DFT results

[r2SCAN+rVV10] rhombohedral barium nitride hydride [R-3m, No. 166]: net magnetic moment μ = 0.00 μB per atom